Simulation summary

PBEsol predicts that manganese incorporated on the titanium sublattice (site 2 of 2) in Ti3MoCo2Si3 [Amm2] (on 1 of 12 sublattice sites) (remark: doubtful) has a total magnetic moment per cell of 1.659 μB.
PBEsol predicts that the neutral tin vacancy (site 2 of 2) in Ca9Sn3O2 [P-3m1] (calculated in a cell of 28 atoms) (remark: doubtful: the moment doesn't fit the electron count, so bands are partly filled on this k-mesh) has a total magnetic moment per cell of 1.75 μB and a maximum local spin moment of 0.061 μB.
r2SCAN gives Ge substituting for O (1-fold site) in tetragonal PbTiO3 [P4mm] (1 in 18) a total magnetic moment per cell of 2 μB and a maximum local spin moment of 0.493 μB.
r2SCAN gives the neutral copper interstitial in K4PbF6 [R-3c] (calculated in a cell of 44 atoms) a total magnetic moment per cell of 1 μB and a maximum local spin moment of 0.298 μB.
r2SCAN gives the neutral zinc vacancy (site 3 of 3) in Mg3Cd2Zn3O8 [Cm] (calculated in a cell of 32 atoms) a total magnetic moment per cell of 2 μB and a maximum local spin moment of 0.584 μB.
PBEsol predicts that Pb substituting for Sc (site 3 of 3) in B-type Sc2O3 [C2/m] (1 in 12) (remark: doubtful) has a total magnetic moment per cell of 0.453 μB and a maximum local spin moment of 0.085 μB.
LDA gives the neutral hydrogen vacancy (6-fold site) in Rb5H3Cl2 [C2/m] (calculated in a cell of 30 atoms) a total magnetic moment per cell of 1 μB and a maximum local spin moment of 0.195 μB.
LDA predicts that Sc substituting for Ti in LiNbO3-type MgTiO3 [R3c] (1 in 8) has a total magnetic moment per cell of 0.952 μB and a maximum local spin moment of 0.133 μB.
DD-RSH-CAM predicts that the neutral lithium interstitial in Sr4P2ClBr [P2/m] (calculated in a cell of 32 atoms) (remark: doubtful) has a total magnetic moment per cell of 0.000 μB and a maximum local spin moment of 0.000 μB.
LDA gives the neutral arsenic vacancy in B4P2AsSb [P-4m2] (calculated in a cell of 32 atoms) a total magnetic moment per cell of 0.915 μB and a maximum local spin moment of 0.034 μB.
PBEsol predicts that N substituting for S (site 2 of 3) in KCeSiS4 [P21/m] (6.25% N) has a total magnetic moment per cell of 3 μB and a maximum local spin moment of 0.843 μB.
PBEsol predicts that the neutral chlorine vacancy in RbNbAsO5Cl [P4/nmm] (calculated in a cell of 36 atoms) (remark: doubtful: the moment doesn't fit the electron count, so bands are partly filled on this k-mesh) has a total magnetic moment per cell of 0.862 μB and a maximum local spin moment of 0.195 μB.
MS-PBEl gives cobalt incorporated on the copper sublattice in Be2CuGaSe4 [I-42m] (on 1 of 4 sublattice sites) a total magnetic moment per cell of 1.998 μB and a maximum local spin moment of 1.812 μB.
AM05 predicts that tungsten incorporated on the copper sublattice in delafossite CuInO2 (on 1 of 7 sublattice sites) (remark: doubtful) has a total magnetic moment per cell of 1.074 μB.
vdW-DF-C09 predicts that mercury incorporated on the lithium sublattice in LiLuC2O6 [R-3] (on 1 of 4 sublattice sites) has a total magnetic moment per cell of 1 μB and a maximum local spin moment of 0.488 μB.
r2SCAN predicts that copper incorporated on the cadmium sublattice in Mg2Cd2Se3Te [C2] (8.33% Cu substitution) has a total magnetic moment per cell of 1 μB and a maximum local spin moment of 0.346 μB.
r2SCAN+rVV10 predicts that the neutral rubidium vacancy in Rb2KMnF6 [I4/m] (calculated in a cell of 30 atoms) has a total magnetic moment per cell of 11 μB and a maximum local spin moment of 3.433 μB.
HSE06 gives a neutral Rb interstitial in Rb2PdH6 [Fm-3m] (36-atom cell) (remark: doubtful) a total magnetic moment per cell of 0.250 μB and a maximum local spin moment of 0.021 μB.
r2SCAN predicts that the neutral ruthenium vacancy in RuCo3 [P-6m2] (calculated in a cell of 36 atoms) (remark: doubtful) has a total magnetic moment per cell of 48.23 μB.
HSE06 predicts that silicon incorporated on the nickel sublattice (site 1 of 2) in trilayer nickelate La4Ni3O8 (on 1 of 6 sublattice sites) has a total magnetic moment per cell of 5.931 μB and a maximum local spin moment of 1.507 μB.
LDA predicts that indium incorporated on the titanium sublattice in vacancy-ordered double perovskite Rb2TiBr6 (on 1 of 4 sublattice sites) (remark: doubtful) has a total magnetic moment per cell of 0.485 μB and a maximum local spin moment of 0.046 μB.
mBEEF predicts that indium incorporated on the hafnium sublattice in monoclinic HfO2 [P2_1/c] (on 1 of 8 sublattice sites) has a total magnetic moment per cell of 1 μB and a maximum local spin moment of 0.174 μB.
HSE06 gives the neutral bismuth vacancy in RbInBiH [R3m] (calculated in a cell of 32 atoms) (remark: doubtful) a total magnetic moment per cell of 0.500 μB and a maximum local spin moment of 0.036 μB.
PBEsol+SOC predicts that the neutral magnesium vacancy (site 2 of 2) in Mg4SnSiO8 [P3m1] (calculated in a cell of 42 atoms) has a total magnetic moment per cell of 2 μB, a maximum local spin moment of 0.382 μB and a largest magnitude of the atomic orbital moment μ_L of 0.004 μB.
WC gives Cd substituting for Cu in delafossite LaCuO2 [R-3m] (25% Cd) a total magnetic moment per cell of 0.979 μB and a maximum local spin moment of 0.340 μB.
r2SCAN+D3(BJ)-ATM predicts that bismuth incorporated on the tellurium sublattice (site 4 of 4) in Zn2SeTe [P3m1] (on 1 of 12 sublattice sites) (remark: doubtful: the moment doesn't fit the electron count, so bands are partly filled on this k-mesh) has a total magnetic moment per cell of 0.556 μB and a maximum local spin moment of 0.108 μB.
PBEsol predicts that a neutral Al vacancy (next to 1 As and 3 Sb) in Al4P2AsSb [P3m1] (72-atom cell) (remark: doubtful) has a total magnetic moment per cell of 0.486 μB and a maximum local spin moment of 0.033 μB.
MS-B86bl gives Si substituting for Al (site 1 of 4) in Al7P6As [Imm2] (1 in 14) (remark: doubtful) a total magnetic moment per cell of 0.301 μB and a maximum local spin moment of 0.010 μB.
r2SCAN gives the neutral oxygen vacancy (site 3 of 3) in K6Fe2O5 [Cm] (calculated in a cell of 26 atoms) (remark: doubtful: the cell isn't fully relaxed) a total magnetic moment per cell of 0.000 μB and a maximum local spin moment of 3.265 μB.
WC predicts that copper incorporated on the silicon sublattice (site 5 of 8) in 24R-SiC (12.5% Cu substitution) (remark: doubtful) has a total magnetic moment per cell of 0.000 μB and a maximum local spin moment of 0.000 μB.
BLYP gives P substituting for O (site 4 of 11) in Bi4Ta2O11 [P-1] (1 in 22) a total magnetic moment per cell of 0.999 μB and a maximum local spin moment of 0.292 μB.
PBEsol predicts that the neutral arsenic vacancy (site 2 of 2) in YScAs2O8 [I-4m2] (calculated in a cell of 36 atoms) has a total magnetic moment per cell of 1 μB and a maximum local spin moment of 0.213 μB.